Computed values

Q: What does r2SCAN on HSE06 geometries give for a vanadium dopant on a Si site neighboring a vacant Si site in 4H-carborundum (4H polytype, charge -1, spin 1, on the hexagonal site of Si and the quasi-cubic site of Si, about Cs symmetry, nucleus: V with 4 C at 1.77 to 2.01 Å, part of the defect, 3.1 Å from the atom with the most spin) (remark: not checked against measurements)?
A: The quadrupole coupling constant e²qQ/h for ⁵¹V is 6.82 MHz.